According to PBEsol, zinc-blende magnesium selenide has a mean atomic volume of 26.1 Å³/atom.